Calculated properties

When surface-bound CO on the (10-11) facet of ruthenium (0.93 nm² cell) is calculated with rev-vdW-DF2, the mean adsorption energy per adsorbate at 1.1 per nm² (negative values mean binding) is -2.19 eV, the mean adsorption energy per adsorbate at 4.3 per nm² (negative values mean binding) is -2.05 eV, the mean adsorption energy per adsorbate at 7.6 per nm² (negative values mean binding) is -2.05 eV, the mean adsorption energy per adsorbate at 9.7 per nm² (negative values mean binding) is -2.03 eV, the mean adsorption energy per adsorbate at 11.9 per nm² (negative values mean binding) is -1.88 eV and the mean adsorption energy per adsorbate at 15.1 per nm² (negative values mean binding) is -1.62 eV.